TaNb2CdP2S2 (P-6m2) by r²SCAN → mass per unit volume 6.87 g/cc, decomposition energy ΔE<sub>d</sub> (compound minus competing phases) 45 meV atom⁻¹, cohesive energy per atom 5.33 eV per atom, electronic DOS g(E<sub>F</sub>) 0.29 per eV per atom
Sr3Pt2Sb2I (R-3m) by r2SCAN+rVV10 → mass per unit volume 7.10 g/cc, decomposition energy ΔE<sub>d</sub> (compound minus competing phases) -16 meV atom⁻¹, cohesive energy per atom 4.43 eV per atom, electronic DOS g(E<sub>F</sub>) 0.15 per eV per atom
BaSc2Zr3C5 (C2/m) by r²SCAN → mass per unit volume 4.52 g/cc, cohesive energy per atom 6.53 eV per atom, electronic DOS g(E<sub>F</sub>) 0.289 per eV per atom
Fe3Rh2Al (Cmmm) by r²SCAN → mass per unit volume 8.60 g/cc, cohesive energy per atom 5.13 eV per atom, electronic DOS g(E<sub>F</sub>) 0.343 per eV per atom
Hf<sub>3</sub>In<sub>2</sub>N<sub>2</sub> (P-3m1, No. 164) by r²SCAN → mass per unit volume 11.59 g/cc, decomposition energy ΔE<sub>d</sub> (compound minus competing phases) 108 meV atom⁻¹, cohesive energy per atom 5.89 eV per atom, electronic DOS g(E<sub>F</sub>) 0.34 per eV per atom
Te<sub>17</sub>Se<sub>12</sub> (P1, No. 1) by r2SCAN+rVV10 → mass per unit volume 5.13 g/cc, decomposition energy ΔE<sub>d</sub> (compound minus competing phases) 122 meV atom⁻¹, cohesive energy per atom 2.46 eV per atom
MgCuAs (P4/nmm) by r²SCAN → mass per unit volume 5.50 g/cc, decomposition energy ΔE<sub>d</sub> (compound minus competing phases) 22 meV atom⁻¹, cohesive energy per atom 3.25 eV per atom
Y<sub>3</sub>Rh<sub>4</sub> (R-3, No. 148) by r²SCAN → mass per unit volume 8.54 g/cc, cohesive energy per atom 5.63 eV per atom, electronic DOS g(E<sub>F</sub>) 0.539 per eV per atom
Na<sub>4</sub>MgAl<sub>2</sub>GeO<sub>8</sub> (Pc, No. 7) by r²SCAN → mass per unit volume 3.01 g/cc, decomposition energy ΔE<sub>d</sub> (compound minus competing phases) 14 meV atom⁻¹, cohesive energy per atom 4.99 eV per atom
Rb2GdScO4 (P2/c) by r²SCAN → mass per unit volume 5.62 g/cc, decomposition energy ΔE<sub>d</sub> (compound minus competing phases) 22 meV atom⁻¹, cohesive energy per atom 5.49 eV per atom
Y<sub>3</sub>As<sub>2</sub>Se (Immm, No. 71) by r²SCAN → mass per unit volume 5.62 g/cc, decomposition energy ΔE<sub>d</sub> (compound minus competing phases) -7 meV atom⁻¹, cohesive energy per atom 5.39 eV per atom, electronic DOS g(E<sub>F</sub>) 0.26 per eV per atom
YIr<sub>2</sub> (P6<sub>3</sub>/mmc, No. 194) by r²SCAN → mass per unit volume 14.72 g/cc, cohesive energy per atom 6.98 eV per atom, electronic DOS g(E<sub>F</sub>) 0.227 per eV per atom
Li4PtAg3AuSn3 (P3m1) by r²SCAN → mass per unit volume 8.84 g/cc, cohesive energy per atom 3.20 eV per atom, electronic DOS g(E<sub>F</sub>) 0.259 per eV per atom
Ag<sub>2</sub>MgHfO<sub>4</sub> (P2/m, No. 10) by r²SCAN → mass per unit volume 7.39 g/cc, decomposition energy ΔE<sub>d</sub> (compound minus competing phases) 12 meV atom⁻¹, cohesive energy per atom 5.36 eV per atom
TiNi<sub>14</sub>Si (Amm2, No. 38) by r²SCAN → mass per unit volume 8.61 g/cc, decomposition energy ΔE<sub>d</sub> (compound minus competing phases) 107 meV atom⁻¹, cohesive energy per atom 4.77 eV per atom, electronic DOS g(E<sub>F</sub>) 1.06 per eV per atom
TiV<sub>3</sub>O<sub>4</sub> (P-4m2, No. 115) by r²SCAN → mass per unit volume 5.66 g/cc, decomposition energy ΔE<sub>d</sub> (compound minus competing phases) 174 meV atom⁻¹, cohesive energy per atom 6.02 eV per atom, electronic DOS g(E<sub>F</sub>) 0.35 per eV per atom
magnesium selenide (MgSe) (Cmcm, No. 63) by r2SCAN+rVV10 → mass per unit volume 3.89 g/cc, decomposition energy ΔE<sub>d</sub> (compound minus competing phases) 60 meV atom⁻¹, cohesive energy per atom 3.67 eV per atom; vs experimental value: MgSe (cubic): density = 4.2 g/cm³; MgSe (phase not stated): cohesive energy = 662 kJ/mol (heats of formation)
PdPtIn<sub>2</sub> (P4/mmm, No. 123) by r²SCAN → mass per unit volume 12.56 g/cc, electronic DOS g(E<sub>F</sub>) 0.315 per eV per atom
Sr16Ca8NiTi23O72 (P4/mmm) by r²SCAN → mass per unit volume 4.77 g/cc, decomposition energy ΔE<sub>d</sub> (compound minus competing phases) 27 meV atom⁻¹, cohesive energy per atom 6.37 eV per atom
La<sub>2</sub>O<sub>2</sub>(O<sub>2</sub>) (P-1, No. 2) by r²SCAN → mass per unit volume 5.21 g/cc, decomposition energy ΔE<sub>d</sub> (compound minus competing phases) 90 meV atom⁻¹, cohesive energy per atom 6.25 eV per atom
Au<sub>2</sub>In<sub>3</sub> (P6<sub>3</sub>/mmc, No. 194) by r²SCAN → mass per unit volume 10.58 g/cc, decomposition energy ΔE<sub>d</sub> (compound minus competing phases) 2 meV atom⁻¹, cohesive energy per atom 3.09 eV per atom, electronic DOS g(E<sub>F</sub>) 0.36 per eV per atom
NaTl<sub>2</sub>Sr(BO<sub>3</sub>)<sub>3</sub> (R3, No. 146) by r²SCAN → mass per unit volume 6.02 g/cc, cohesive energy per atom 5.28 eV per atom
Sc<sub>3</sub>Zr<sub>5</sub>N<sub>8</sub> (R-3m, No. 166) by r²SCAN → mass per unit volume 6.19 g/cc, decomposition energy ΔE<sub>d</sub> (compound minus competing phases) 7 meV atom⁻¹, cohesive energy per atom 6.99 eV per atom, electronic DOS g(E<sub>F</sub>) 0.24 per eV per atom
Y<sub>3</sub>BiO<sub>3</sub> (Pm-3n, No. 223) by r²SCAN → mass per unit volume 6.63 g/cc, decomposition energy ΔE<sub>d</sub> (compound minus competing phases) 116 meV atom⁻¹, cohesive energy per atom 6.27 eV per atom